DFT results

* cleavage of the Ti–O bond by H2O2 (O–O bond retained) in water for the Ti(OH)3-OTi(OH)3 cluster model of TiO2, 3 further explicit waters, etchant at 1 mol/L, a path on which the metal first binds the new group: LC-ωPBE-D3(BJ)/SMD//B3LYP-D4 (remark: this method missed its lab check; includes the metal's uptake of water; the metal may hold too few waters; forms with a further bridge, which can be much lower, were left out) Gibbs energy of the third intermediate relative to the separated reactants (with the bond whole and a new group other than water on the metal, 25 °C) -23.7 kJ/mol, Gibbs energy of the fourth transition state relative to the separated reactants (H transfer, 25 °C) 15.9 kJ/mol, Gibbs energy of the fourth intermediate relative to the separated reactants (with the bond whole and a new group other than water on the metal, 25 °C) -15.0 kJ/mol, Gibbs energy of the fifth transition state relative to the separated reactants (Ti-O breaks, 25 °C) 21.6 kJ/mol, Gibbs energy of the product complex relative to the separated reactants (25 °C) -1.6 kJ/mol